Computed values

SrPt2InSb (P21/m, monoclinic) by HSE06 => computed bandgap energy 0.00 eV
NpIrSn (P-62m, hexagonal), (10-10) slab, 12.6 Å thin film by LDA (remark: doubtful: it includes the strain energy of another functional's geometry) => surface energy γ 1.64 J m⁻²
Ba5Sr2Ca5 (C2/m, monoclinic), neutral antisite calcium on the barium sublattice (next to 2 Ba, 8 Ca and 4 Sr), 36-atom supercell, referenced to the pure elements by PBEsol => ΔE_f 0.11 eV
FePt8 (I4/mmm, tetragonal) by MEAM (force field) => V/N 14.7 A^3/atom
Ca2PtO4 (Cmmm, orthorhombic), nitrogen substituting for oxygen (4-fold site), 1/16 substitution by r²SCAN => M_tot per cell 1 Bohr magnetons, highest spin moment of any atom 0.554 Bohr magnetons
Nb8Ru (I4/mmm, tetragonal) by PBEsol => wavenumber of the lowest-lying optical phonon at the Brillouin zone centre (negative if imaginary) 117.5 cm^-1
BaSr3In2Ga2O10 (P1, triclinic) by B3LYP (remark: doubtful: it includes the strain energy of another functional's geometry) => formation energy referenced to the Ima2 phases of Ba2InGaO5 and Sr2InGaO5 2.166 meV atom⁻¹
LaMn7O12 (Im-3, cubic), neutral oxygen vacancy defect, 40-site supercell by HSE06 => electronic density of states near the Fermi level (within about 0.4 eV) 0.077 states/eV per atom, near-E_F spin polarization 35.27 %, M_tot per cell 57.98 Bohr magnetons, highest spin moment of any atom 4.141 Bohr magnetons
W3Mo2S7Se3 (Cm, monoclinic) by HISS+SOC => computed bandgap energy 1.47 eV
HfTiNi4 (F-43m, cubic), platinum substituting for nickel, 1/16 substitution by optB88-vdW => electronic density of states near the Fermi level (within about 0.4 eV) 1.094 states/eV per atom
KNaTl2Cl8 (I-4) by TM => formation energy referenced to the I41/a phases of KTlCl4 and NaTlCl4 6.081 meV atom⁻¹
LaRuPd2Al4 (R-3m, rhombohedral), neutral antisite palladium on the aluminum sublattice (13-fold site), 32-site supercell by r²SCAN => average nearest-neighbor outward relaxation at the defect site 0.008 Å, maximum host-atom displacement 0.144 Å